Computed values

| Formula | Space group | Case | Method | Remark | Energy of formation [eV] |
|---|---|---|---|---|---|
| In1 Sb5 Te9 | P3m1 | neutral indium-on-antimony antisite (site 3 of 5), 45-atom cell, from the pure elements | DFT (LDA) | doubtful: it includes the strain energy of another functional's geometry | -0.23 |
| Mg5 Si3 Sr2 | P4mm | neutral hydrogen in an interstitial position, 30-atom cell, from the pure elements | TM | doubtful: it includes the strain energy of another functional's geometry | -0.34 |
| Al5 Ga1 N4 P2 | P3m1 | neutral aluminum vacancy (site 1 of 5), 36-atom cell, from the pure elements | DFT-r2SCAN | - | 4.66 |
| Na3Sr2CaSb2Bi | Amm2 | neutral Sr-on-Ca antisite, 36-atom cell, from the pure elements | PET-OMat-S+D3(BJ) (machine-learned potential) | - | -0.14 |
| Sc2Ga2GeO8 | C2/m | neutral Sc interstitial, 26-atom cell, from the pure elements | r2SCAN+D3(BJ)-ATM | - | -1.24 |
| Ag1 Pt2 Sn4 | R-3m | neutral oxygen in an interstitial position, 28-atom cell, from the pure elements | DFT-r2SCAN | doubtful: it includes the strain energy of another functional's geometry | -1.29 |
| TaNi9Si2 | P4/mmm | neutral Ta vacancy, 48-atom cell, from the pure elements | OFR2 | doubtful: it includes the strain energy of another functional's geometry | 2.50 |
| Be12 Nb1 | I4/mmm | neutral niobium-on-beryllium antisite (12-fold site), 52-atom cell, Nb-rich | DFT-PBEsol | - | 3.80 |
| Re1 Si1 Ta1 | P31m | neutral rhenium-on-silicon antisite (6-fold site), 27-atom cell, from the pure elements | r2SCAN+SOC | - | 2.57 |
| N6 Ti1 Zr5 | P-3m1 | neutral nitrogen vacancy (site 1 of 3), 36-atom cell, from the pure elements | DFT-r2SCAN | - | 3.55 |
| Co2 Pt1 Ti1 | P4/mmm | neutral cobalt-on-platinum antisite, 32-atom cell, from the pure elements | DFT-r2SCAN | doubtful: the cells may be in different spin or electronic states, so their differences needn't come from the stated change | -0.93 |
| Cd3 Se3 Te1 Zn1 | Pmm2 | neutral cadmium vacancy (site 3 of 3), 32-atom cell, from the pure elements | r2SCAN+rVV10 | doubtful: it includes the strain energy of another functional's geometry | 3.64 |